At the HSE level, W2GaC (space group Cm) shows an electronic DOS in a window of about ±0.4 eV centered on the Fermi energy of 0.432 states/eV per atom.
At the r²SCAN level, PbS4Sr3 (space group P4/mmm) shows an electron effective mass of 0.23 m₀.
According to HISS, ordered Zr0.5Ti0.5Se2 (space group P-1) (remark: doubtful: the cell and its end members may not have kept one structure) has an alloy formation enthalpy from the P21/m parent compounds ZrSe2 and TiSe2 of 27.29 meV/atom.
At the HISS level, ZrNbW2C2 (space group Pm) shows an electronic DOS in a window of about ±0.2 eV centered on the Fermi energy of 0.312 states/eV per atom.